Simulation summary

We ran r2SCAN shifted to the HSE06 gap on rippite (KNbSi2O7) and found that its RI (long-wavelength limit) is 1.72, its ε_∞ is 2.95, its real part of the complex refractive index at 589 nm is 1.74, its birefringence Δn at long wavelengths is 0.053, its Δn at 589 nm is 0.056 and its V_d is 37. We ran r2SCAN+rVV10 shifted to the HSE06 gap on C12H8CuN4O2 (space group P21) and found that its RI (long-wavelength limit) is 1.79, its ε_∞ is 3.21, its real part of the complex refractive index at 589 nm is 1.84, its birefringence Δn at long wavelengths is 0.272, its Δn at 589 nm is 0.300 and its V_d is 22. We ran r2SCAN shifted to the HSE06 gap on Cs3K2CeF9 (space group P-3m1) and found that its RI (long-wavelength limit) is 1.47, its ε_∞ is 2.15, its real part of the complex refractive index at 589 nm is 1.48, its birefringence Δn at long wavelengths is 0.014, its Δn at 589 nm is 0.015 and its V_d is 57. When Ba1 Br6 Cd1 Hg1 (space group P312) is calculated with r2SCAN+rVV10 shifted to the HSE06 gap, the RI (long-wavelength limit) is 1.94, the ε_∞ is 3.74, the real part of the complex refractive index at 589 nm is 2.00, the birefringence Δn at long wavelengths is 0.010, the Δn at 589 nm is 0.012 and the V_d is 20.